Computed values

Compound & Symmetry & System & Theory & Cell volume per atom [Å³/atom] \\
\hline
Y2AsTe & R3m & - & GGA-PBEsol & 26.1 \\
Sc$_3$YO$_6$ & R$\bar{3}$ & - & SevenNet-l3i5+D3(BJ) (machine-learned potential) & 12.8 \\
B$_2$PSb & R3m & (11$\bar{2}$0) in-plane biaxial strain of +4.5% & PET-OMat-S (machine-learned potential) & 16.1 \\
Ca$_2$Pb$_3$O$_8$ & C2/m & pressure: 15 GPa & vdW-DF-C09 & 13.7 \\